Calculated properties

Compound; Symmetry; Case; Theory; Remark; Log10 of the solubility in C atoms per host atom (100 °C); Log10 of the solubility in C atoms per host atom (400 °C)
Ti₂AlN; No. 194; carbon in an interstitial position, C takes a site of N and pushes that atom out, under 1 bar each of CH4 and H2, if no compound forms; r2SCAN; "not checked against measurements; the lowest interstitial has a host atom off its site, which may take a high barrier to reach; in the undisturbed crystal it would dissolve less, bind to vacancies more strongly and perhaps move faster"; -12.3; -4.5